First-principles data

According to DFT-PBEsol, CsRbMnHgF6 [F-43m, no. 216] has a highest Gamma-point phonon wavenumber of the calculated cell of 576.2 cm^-1, a highest spin moment of any atom of 2.466 μ_B and a directionally averaged hole effective mass (harmonic mean) of 0.533 m_0.
At the MACE-MPA-0 (machine-learned potential) level, MgBe5B4O12 [P2/m, no. 10] shows a highest Gamma-point phonon wavenumber of the calculated cell of 1301 cm^-1.